DFT results

gas-phase dissociative ionization e⁻ + ZnEt(iBu) → ZnEt⁺ + iBu + 2 e⁻ | PBE0-D3(BJ)//ωB97X-D3(BJ) (remark: not checked against measurements) | 0 K thermochemical limit for the reaction: 9.77 eV
WOF3(AsH3)⁻ formation by electron attachment to gas-phase WOF4(AsH3) with loss of a neutral fluorine atom | PBE0-D3(BJ)//ωB97X-D3(BJ) (remark: not checked against measurements; a ground state's spin is unsure) | 0 K thermochemical limit for the reaction: 3.72 eV
gas-phase ion-pair formation e⁻ + styrene → C8H7⁺ (SMILES [CH]=Cc1ccccc1) (rearranged) + H⁻ + e⁻ | B2GP-PLYP-D3(BJ)//ωB97X-D3(BJ) (remark: not checked against measurements) | 0 K thermochemical limit for the reaction: 10.44 eV
WF2Cl3⁻ formation by electron attachment to gas-phase WF3Cl3 with loss of a neutral fluorine atom | r2SCAN-D4//ωB97X-D3(BJ) (remark: not checked against measurements) | 0 K thermochemical limit for the reaction: 1.72 eV
the gas-phase dissociative electron attachment e⁻ + GaEtCl → GaEt + Cl⁻ | PBE0-D3(BJ)//ωB97X-D3(BJ) (remark: not checked against measurements) | 0 K thermochemical limit for the reaction: -0.40 eV
gas-phase ion-pair formation e⁻ + Nb(NtBu)Cl3 → NbCl3⁻ + NtBu⁺ (rearranged) + e⁻ | PBE0-D3(BJ)//ωB97X-D3(BJ) (remark: not checked against measurements; the double hybrid and the other functionals disagree) | 0 K thermochemical limit for the reaction: 9.30 eV
the gas-phase dissociative electron attachment e⁻ + Co(C2H4) → Co⁻ + C2H4 | PBE0-D3(BJ)//ωB97X-D3(BJ) (remark: not checked against measurements; a ground state's spin is unsure) | 0 K thermochemical limit for the reaction: -0.09 eV
gas-phase ion-pair formation e⁻ + MoOCl(NMe2) → MoCl(NMe2)⁺ + O⁻ + e⁻ | CCSD(T)//ωB97X-D3(BJ) (remark: not checked against measurements; some of this molecule's thresholds have a large triples correction; a ground state's spin is unsure) | 0 K thermochemical limit for the reaction: 12.11 eV
the gas-phase dissociative electron attachment e⁻ + ZnEt → Zn + C2H5⁻ | ωB97M-V//ωB97X-D3(BJ) (remark: not checked against measurements) | 0 K thermochemical limit for the reaction: 0.66 eV
the gas-phase dissociative electron attachment e⁻ + Ru(CO)3(PH3) → Ru(CO)3⁻ + PH3 | B2GP-PLYP-D3(BJ)//ωB97X-D3(BJ) (remark: not checked against measurements) | 0 K thermochemical limit for the reaction: -0.22 eV
gas-phase dissociative ionization e⁻ + AlCl(OEt) → Al(OEt) + Cl⁺ + 2 e⁻ | B2GP-PLYP-D3(BJ)//ωB97X-D3(BJ) (remark: not checked against measurements) | 0 K thermochemical limit for the reaction: 15.87 eV
dissociative ionization of gas-phase SiCl4 by electron impact to give SiCl3⁺ + Cl + 2e⁻ | PBE0-D3(BJ)//ωB97X-D3(BJ) (remark: not checked against measurements) | 0 K thermochemical limit for the reaction: 12.50 eV
gas-phase dissociative electron attachment e⁻ + SiMe2F(NHSiMe3) → SiMeF(NHSiMe3)⁻ + CH3 | r2SCAN-D4//ωB97X-D3(BJ) (remark: not checked against measurements) | 0 K thermochemical limit for the reaction: 2.61 eV
gas-phase dissociative ionization e⁻ + RuMeF → RuF⁺ + CH3 + 2 e⁻ | ωB97M-V//ωB97X-D3(BJ) (remark: not checked against measurements) | 0 K thermochemical limit for the reaction: 10.65 eV
gas-phase electron-impact dissociative ionization SnH2(NH3) + e⁻ → NH3⁺ + SnH2 + 2e⁻ | r2SCAN-D4//ωB97X-D3(BJ) (remark: not checked against measurements) | 0 K thermochemical limit for the reaction: 10.82 eV
gas-phase dissociative ionization e⁻ + Mo(CO)4(PMe3) → Mo(CO)3(PMe3)⁺ + CO + 2 e⁻ | B2GP-PLYP-D3(BJ)//ωB97X-D3(BJ) (remark: not checked against measurements) | 0 K thermochemical limit for the reaction: 8.97 eV
the gas-phase ion-pair formation e⁻ + HCOOH → HOCO⁺ + H⁻ + e⁻, parent molecule: formic acid | r2SCAN-D4//ωB97X-D3(BJ) (remark: not checked against measurements) | 0 K thermochemical limit for the reaction: 11.51 eV
the gas-phase dissociative ionization e⁻ + PGMEA → CH3OCH2CHCH3⁺ (rearranged) + OAc + 2 e⁻, parent molecule: 1-methoxy-2-propyl acetate | r2SCAN-D4//ωB97X-D3(BJ) | 0 K thermochemical limit for the reaction: 9.35 eV
the gas-phase ion-pair formation e⁻ + Ni(CO)2(PMe3) → Ni(CO)2⁻ + PMe3⁺ + e⁻ | B2GP-PLYP-D3(BJ)//ωB97X-D3(BJ) (remark: not checked against measurements; the double hybrid and the other functionals disagree; spin-contaminated) | 0 K thermochemical limit for the reaction: 10.91 eV
the gas-phase dissociative ionization e⁻ + TaCl4(NHtBu) → TaCl3(NHtBu) + Cl⁺ + 2 e⁻ | r2SCAN-D4//ωB97X-D3(BJ) (remark: not checked against measurements) | 0 K thermochemical limit for the reaction: 16.90 eV
gas-phase dissociative electron attachment e⁻ + HfCp(OH)3 → HfCp(OH)2 + OH⁻ | ωB97M-V//ωB97X-D3(BJ) (remark: not checked against measurements) | 0 K thermochemical limit for the reaction: 3.67 eV
gas-phase electron-impact dissociative ionization BH3(AsH3) + e⁻ → AsH3⁺ + BH3 + 2e⁻ | r2SCAN-D4//ωB97X-D3(BJ) (remark: not checked against measurements) | 0 K thermochemical limit for the reaction: 10.48 eV
the gas-phase dissociative ionization e⁻ + Co(MeCp)(CO) → Co(CO)⁺ + MeCp + 2 e⁻ | PBE0-D3(BJ)//ωB97X-D3(BJ) (remark: not checked against measurements) | 0 K thermochemical limit for the reaction: 10.55 eV
gas-phase dissociative ionization e⁻ + AlCl2(NEtMe) → AlCl(NEtMe) + Cl⁺ + 2 e⁻ | B2GP-PLYP-D3(BJ)//ωB97X-D3(BJ) (remark: not checked against measurements) | 0 K thermochemical limit for the reaction: 17.94 eV